Calculated properties

GGA-PBEsol predicts that the (11$\bar{2}$0) surface plane of CoNiSi$_4$ (space group R$\bar{3}$m, no. 166) (3.8 Å slab) has a γ$_{surf}$ of 1.73 J m-2. GGA-PBE predicts that the (110) surface plane of tantalum(V) oxide (space group Cmmm, no. 65) (3.7 Å slab) has a γ$_{surf}$ of 0.54 J m-2. GGA-PBE predicts that the (110) surface of GeSiO4 (space group C2221) (15.0 Å film) (remark: doubtful: it includes the strain energy of another functional's geometry) has a γ$_{surf}$ of 1.00 J m-2. rigid-ion Morse (force field) gives the (001) surface plane of scandium aluminate (space group C2/m, no. 12) (6.4 Å slab) a γ$_{surf}$ of 1.28 J m-2. Experiment gives TiO2 (rutile, P42/mnm) a mean surface energy of 2.2 J/m² (calorimetry). Buckingham (force field) predicts that the (001) surface of TiO2 (space group Pnma) (18.0 Å film) has a γ$_{surf}$ of 0.74 J m-2. r²SCAN gives the (11$\bar{2}$0) surface plane of GaAlNAs (space group P3m1, no. 156) (5.4 Å slab) (remark: doubtful: it includes the strain energy of another functional's geometry) a γ$_{surf}$ of 0.49 J m-2. WC predicts that the (100) surface plane of dicobalt carbide (space group Pnnm, no. 58) (8.6 Å slab) (remark: doubtful: it includes the strain energy of another functional's geometry) has a γ$_{surf}$ of 2.80 J m-2. PET-OMat-S (machine-learned potential) predicts that the (11$\bar{2}$0) surface plane of Pd$_2$AuSn$_2$ (space group P3m1, no. 156) (8.9 Å slab) has a γ$_{surf}$ of 0.70 J m-2. r²SCAN gives the (010) surface plane of InGa$_2$As$_3$ (space group Imm2, no. 44) (18.7 Å slab) a γ$_{surf}$ of 0.68 J m-2. PBE+D3(BJ) predicts that the (001) surface plane of zinc(II) sulfide (space group P4$_2$/mnm, no. 136) (3.8 Å slab) (remark: doubtful: it includes the strain energy of another functional's geometry) has a γ$_{surf}$ of 0.61 J m-2. GGA-PBEsol predicts that the (11$\bar{2}$0) surface plane of Ga$_2$NP (space group P3m1, no. 156) (7.0 Å slab) has a γ$_{surf}$ of 0.42 J m-2. GGA-PBEsol predicts that the (11$\bar{2}$0) surface plane of SrInAl$_2$Sb (space group P3m1, no. 156) (6.8 Å slab) has a γ$_{surf}$ of 0.55 J m-2. DFT-LDA predicts that the (110) surface plane of RhAl$_3$ (space group P4/mmm, no. 123) (10.1 Å slab) (remark: doubtful: it includes the strain energy of another functional's geometry) has a γ$_{surf}$ of 1.72 J m-2. PET-OMat-S (machine-learned potential) predicts that the (11-20) surface of VSiC2 (space group R3m) (4.6 Å film) has a γ$_{surf}$ of 2.06 J m-2. GGA-PBEsol predicts that the (001) surface of NbH (space group I4/mmm) (7.9 Å film) has a γ$_{surf}$ of 2.69 J m-2. GGA-PBEsol predicts that the (010) surface plane of AgCu$_4$Al$_5$ (space group Cm, no. 8) (4.1 Å slab) has a γ$_{surf}$ of 1.34 J m-2. SevenNet-0 (machine-learned potential) gives the (0001) surface plane of hexagonal lanthanum(III) oxide (12.4 Å slab) a γ$_{surf}$ of 0.67 J m-2. r²SCAN gives the (101) surface plane of ThCr2Si2-type BaRu$_2$As$_2$ (space group I4/mmm, no. 139) (7.9 Å slab) (remark: doubtful: it includes the strain energy of another functional's geometry) a γ$_{surf}$ of 1.31 J m-2. DFT-LDA gives the (010) surface plane of NaLiTi$_2$O$_4$ (space group C2/m, no. 12) (4.4 Å slab) (remark: doubtful: it includes the strain energy of another functional's geometry) a γ$_{surf}$ of 1.75 J m-2. vdW-DF2 predicts that the (111) surface plane of L12 PdAu$_3$ (space group Pm$\bar{3}$m, no. 221) (4.7 Å slab) (remark: doubtful: the reference from which the result counts may be unsound) has a γ$_{surf}$ of 0.93 J m-2. r²SCAN gives the (100) surface plane of Ga$_2$AlNAs$_2$ (space group I$\bar{4}$m2, no. 119) (7.6 Å slab) (remark: doubtful: it includes the strain energy of another functional's geometry) a γ$_{surf}$ of 0.65 J m-2. GGA-PBE gives the (110) surface plane of MgPb$_4$SnS$_6$ (space group P2/m, no. 10) (10.8 Å slab) a γ$_{surf}$ of 0.32 J m-2. AM05 predicts that the (100) surface plane of ferroelectric orthorhombic hafnium dioxide (7.8 Å slab) (remark: doubtful: it includes the strain energy of another functional's geometry) has a γ$_{surf}$ of 1.45 J m-2. rev-vdW-DF2 predicts that the (100) surface plane of ScTaB$_2$ (space group Pmn2$_1$, no. 31) (9.4 Å slab) (remark: doubtful: it includes the strain energy of another functional's geometry) has a γ$_{surf}$ of 2.91 J m-2.